Computed values

clean Mo(110) vs. amorphous SiO2 with 4.1 OH/nm², initial uptake of triethylaluminium after the inhibitor aniline (100 Pa; a full layer wherever it stays), under 10 Pa of precursor; transition-state theory on optB88-vdW//r2SCAN+rVV10 (no better than guessing on published processes) (remark: r2SCAN+rVV10 missed its lab check on sticking probabilities; first steps on ideal surfaces, not a film's selectivity; one patch of a glass that a learned potential made; the slab has a lower form; this approach missed its lab check on selectivity); log10 of the uptake rate on Mo(110) over that on SiO2 (150 °C) -6.6; log10 of the uptake rate on Mo(110) over that on SiO2 (250 °C) -6.7; log10 of the uptake rate on Mo(110) over that on SiO2 (350 °C) -6.7